GGA-PBEsol run on Mo2WO6(001) surface (space group P4_2/mnm), 8.1 Å thick film finished: DOS near EF (about ±0.2 eV) = 0.430 states/eV per atom
HSE run on Ti2PdSi2 (space group P4/mbm), neutral Ti vacancy, 30-atom cell, from the pure elements (remark: doubtful: it includes the strain energy of another functional's geometry) finished: defect formation enthalpy ΔHf = 2.85 eV
GGA-PBEsol run on Al5In (space group P4/mmm) (remark: without LO-TO splitting) finished: highest phonon wavenumber at q = 0 (without LO–TO splitting) = 309 cm^-1
HSE12 run on InAl2BAs4 (space group R3m) finished: electron effective mass = 0.08 m_0